DFT results

A neutral Co vacancy (site 1 of 2) in NiCo3Si8 (space group #12) (vs. pure elements, 36 atoms/cell) was studied in PBEsol, where its formation energy equals 2.65 eV.
Within PBE, a neutral N vacancy (site 1 of 2) in beta-Ge3N4 (space group P63/m) (28-atom cell, N-rich) is found to have a formation energy of 2.38 eV.
Within r2SCAN, a neutral Sb vacancy in AlSb (space group #156) (36-atom supercell at -0.75% equibiaxial strain parallel to (0001), Al-rich growth conditions) (remark: doubtful: it includes the strain energy of another functional's geometry) is found to have a formation energy of 3.40 eV.
Within PET-OMAD-S (machine-learned potential), a neutral Ge-on-Si antisite in SiGe (space group Iba2) (32-atom cell, Si-rich) is found to have a formation energy of -0.26 eV.
A neutral Si antisite on the Mg site in ZnMgSiO4 (space group #74) (vs. pure elements, 28 atoms/cell) was studied in PBEsol, where its formation energy equals 4.63 eV.
A neutral As antisite on the Zn site in ZnMg2PAs (space group #156) (vs. pure elements, 30 atoms/cell) was studied in PBEsol (remark: doubtful: it includes the strain energy of another functional's geometry), where its formation energy equals 1.95 eV.
A neutral native In interstitial in ordered InGa0.5Al0.5O3 (space group #187) (vs. pure elements, 30 atoms/cell) was studied in PET-OMat-S (machine-learned potential), where its formation energy equals 5.19 eV.
A neutral Mg vacancy (site 2 of 2) in ordered Mg0.75Zn0.25S (space group #65) (vs. pure elements, 32 atoms/cell) was studied in MACE-MPA-0 (machine-learned potential), where its formation energy equals 4.62 eV.
A neutral P vacancy in zinc-blende GaP (space group F-43m) (32-atom cell, Ga-rich) was studied in PBEsol, where its formation energy equals 2.75 eV.
A neutral In-on-As antisite in InGaPAs (space group R3m) (28-atom cell, from the pure elements) was studied in PBE, where its formation energy equals 2.38 eV.
A neutral Ta vacancy in NbTaCN (space group #156) (vs. pure elements, 36 atoms/cell) was studied in PBEsol, where its formation energy equals 2.56 eV.
Within optB86b-vdW, neutral C in an interstitial position in δ-HfN (32-atom supercell, N-rich conditions) (remark: doubtful: it includes the strain energy of another functional's geometry) is found to have a formation energy of 4.19 eV.
A neutral Cu vacancy in 2H-GaCuO2 (space group #194) ((0001) biaxial strain ε = -1%, 32-atom cell, relative to the pure elements) was studied in PBEsol (remark: doubtful: it includes the strain energy of another functional's geometry), where its formation energy equals 1.22 eV.
Within PBE, neutral H in an interstitial position in lonsdaleite Si (vs. pure elements, 36 atoms/cell) (remark: doubtful: it includes the strain energy of another functional's geometry) is found to have a formation energy of 1.62 eV.
Within r2SCAN+D3(BJ), a neutral Te antisite on the S site (site 3 of 3) in ordered BiSbS1.5Te1.5 (space group #8) (vs. pure elements, 30 atoms/cell) is found to have a formation energy of 0.34 eV.
Within PBEsol, a neutral Si-on-Sn antisite (site 2 of 5) in Sn5Si (space group P-3m1) (36-atom cell, Sn-rich) is found to have a formation energy of -0.20 eV.
A neutral Si vacancy (site 2 of 2) in ordered Sn0.25Si0.75O2 (space group #12) (vs. pure elements, 48 atoms/cell) was studied in MACE-MPA-0 (machine-learned potential), where its formation energy equals 11.89 eV.
A neutral Ga vacancy (site 2 of 2) in ordered In0.25Ga0.75As (space group #38) (vs. pure elements, 32 atoms/cell) was studied in PET-OMAD-S (machine-learned potential), where its formation energy equals 3.04 eV.
Within revPBE, a neutral N vacancy in Ti3CN2 (space group #164) (vs. pure elements, 24 atoms/cell) (remark: doubtful: it includes the strain energy of another functional's geometry) is found to have a formation energy of 2.19 eV.
Within PET-MAD-S 1.6 (machine-learned potential), a neutral P vacancy (4-fold site) in WP2 (space group Cmc21) (36-atom cell, W-rich) is found to have a formation energy of 2.18 eV.
Within PET-OMat-S+D3(BJ) (machine-learned potential), a neutral S vacancy in ordered MoS0.5Se1.5 (space group #156) (vs. pure elements, 24 atoms/cell) is found to have a formation energy of 3.68 eV.
Within PET-MAD-S 1.6 (machine-learned potential), a neutral C vacancy in Zr2CN (space group #166) (vs. pure elements, 28 atoms/cell) is found to have a formation energy of 1.88 eV.
A neutral Te vacancy (site 5 of 6) in InSb3Te6 (space group #8) (vs. pure elements, 30 atoms/cell) was studied in SevenNet-0 (machine-learned potential) (remark: doubtful: it includes the strain energy of another functional's geometry), where its formation energy equals 0.93 eV.
Neutral N in an interstitial position in α-MnTe (space group #194) (36-atom supercell, Mn-rich conditions) was studied in PET-OMat-S (machine-learned potential) (remark: doubtful: it relaxed to a cell whose proportions differ from the given one's by over 8%), where its formation energy equals 1.84 eV.
Within PBEsol, neutral O in an interstitial position in GaB6As (space group #5) (vs. pure elements, 32 atoms/cell) (remark: doubtful: it includes the strain energy of another functional's geometry) is found to have a formation energy of -1.30 eV.
Within vdW-DF2, a neutral Ti vacancy (site 1 of 3) in Mo4Ti4C5 (space group #8) (vs. pure elements, 26 atoms/cell) (remark: doubtful: it includes the strain energy of another functional's geometry) is found to have a formation energy of 3.47 eV.
Neutral O in an interstitial position in zinc-blende BiGa (space group #216) (32-atom supercell, Ga-rich conditions) was studied in r2SCAN (remark: doubtful: it includes the strain energy of another functional's geometry), where its formation energy equals -0.98 eV.
Within GFN1-xTB (tight binding), a neutral monovacancy in gray tin (Sn) (vs. pure elements, 32 atoms/cell) is found to have a formation energy of 1.34 eV. Experiment gives Sn (I41/amd) a vacancy formation energy of 0.51 eV (assignment to single vacancy uncertain).
A neutral Te vacancy in SnPbSTe (space group #160) (vs. pure elements, 28 atoms/cell) was studied in PBEsol, where its formation energy equals 1.94 eV.
A neutral Ti antisite on the Ta site in TiTa3C4 (space group #221) (vs. pure elements, 32 atoms/cell) was studied in MACE-MPA-0 (machine-learned potential), where its formation energy equals -0.68 eV.
Within PBE, a neutral N vacancy (site 2 of 6) in Al5ScN6 (space group #8) (vs. pure elements, 36 atoms/cell) (remark: doubtful: it includes the strain energy of another functional's geometry) is found to have a formation energy of 4.42 eV.
A neutral Ti antisite on the Hf site in ordered Hf0.5Ti0.5Si2 (space group #38) (vs. pure elements, 30 atoms/cell) was studied in PBEsol, where its formation energy equals 0.09 eV.